First-principles data

manganese dioxide (MnO<sub>2</sub>) (R-3m) by r²SCAN => theoretical density 4.40 g/cm^3, ΔE vs. competing phases 71 meV/atom, cohesive energy (E<sub>coh</sub>) 4.91 eV/atom; vs observed: MnO2 (phase not stated): cohesive energy = 1299.1 kJ/mol (298.15 K, atomisation enthalpy at 298 K); MnO2 (pyrolusite, P42/mnm): density = 5.026 g/cm³ (specific gravity)
MgBeF<sub>4</sub> (Cmcm) by r²SCAN => theoretical density 2.87 g/cm^3, ΔE vs. competing phases 35 meV/atom, cohesive energy (E<sub>coh</sub>) 5.14 eV/atom
potassium peroxide (KO) (I4/mmm) by r2SCAN+U => theoretical density 2.20 g/cm^3; vs observed: KO (Cmce): density = 2.4 g/cm³
Cd<sub>3</sub>AsI<sub>3</sub> (Pmm2) by r2SCAN+rVV10 => theoretical density 5.17 g/cm^3, cohesive energy (E<sub>coh</sub>) 2.13 eV/atom
NaMn<sub>4</sub>AsSe<sub>3</sub> (P1) by r2SCAN+rVV10 => theoretical density 4.17 g/cm^3, ΔE vs. competing phases 59 meV/atom, cohesive energy (E<sub>coh</sub>) 3.70 eV/atom
BeVSiO<sub>4</sub> (Cmcm) by r2SCAN+U => theoretical density 3.84 g/cm^3, ΔE vs. competing phases 66 meV/atom
cesium hexachloroniobate(V) (CsNbCl<sub>6</sub>) (F-43m) by r2SCAN+rVV10 => theoretical density 2.82 g/cm^3, ΔE vs. competing phases 32 meV/atom, cohesive energy (E<sub>coh</sub>) 3.75 eV/atom
Nb2Co3Ni (P63/mmc) by r²SCAN => theoretical density 8.95 g/cm^3, ΔE vs. competing phases 21 meV/atom, cohesive energy (E<sub>coh</sub>) 5.40 eV/atom, density of states at the Fermi energy 0.76 per eV per atom
K<sub>5</sub>As<sub>2</sub>O<sub>4</sub>(N<sub>3</sub>)<sub>3</sub> (P1) by LDA => theoretical density 2.74 g/cm^3
CuPdCr4S8 (F-43m) by r²SCAN => theoretical density 4.33 g/cm^3, ΔE vs. competing phases 40 meV/atom, cohesive energy (E<sub>coh</sub>) 4.10 eV/atom, density of states at the Fermi energy 0.35 per eV per atom
NaAgF<sub>3</sub> (C2/c) by r²SCAN => theoretical density 4.46 g/cm^3, ΔE vs. competing phases 19 meV/atom, cohesive energy (E<sub>coh</sub>) 3.29 eV/atom
LiCa<sub>10</sub>Al (I4/mmm) by r²SCAN => theoretical density 1.59 g/cm^3, ΔE vs. competing phases 18 meV/atom, cohesive energy (E<sub>coh</sub>) 2.21 eV/atom, density of states at the Fermi energy 1.04 per eV per atom
MnNiAs (P-62m) by GGA-PBE => theoretical density 7.85 g/cm^3, cohesive energy (E<sub>coh</sub>) 4.12 eV/atom, density of states at the Fermi energy 0.50 per eV per atom
KInBr<sub>2</sub> (Fm-3m) by r2SCAN+rVV10 => theoretical density 4.28 g/cm^3, ΔE vs. competing phases 47 meV/atom, cohesive energy (E<sub>coh</sub>) 2.95 eV/atom
MgZr<sub>2</sub>Co<sub>2</sub>Si<sub>3</sub> (Cmcm) by r²SCAN => theoretical density 5.54 g/cm^3, ΔE vs. competing phases 49 meV/atom, cohesive energy (E<sub>coh</sub>) 5.23 eV/atom, density of states at the Fermi energy 0.29 per eV per atom
CsCu<sub>2</sub>CrSe<sub>4</sub> (Ama2) by r²SCAN => theoretical density 4.85 g/cm^3, ΔE vs. competing phases 40 meV/atom, cohesive energy (E<sub>coh</sub>) 3.42 eV/atom, density of states at the Fermi energy 0.38 per eV per atom